substitutional nitrogen (N_O) near the interface in an amorphous HfO$_2$-on-SiO$_2$ stack, both layers amorphous (at a depth of 0.7 Å in amorphous HfO$_2$ from interface 1, with 1 Hf and 1 Si nearest neighbors) was studied in hybrid DFT (HSE06) (remark: one site in one model; shallow levels aren't counted), where its stable charge state q at E$_F$ = E$_V$ (amorphous HfO$_2$) equals 2 e and its thermodynamically stable charge state for E$_F$ at the a-HfO$_2$ CBM equals -1 e.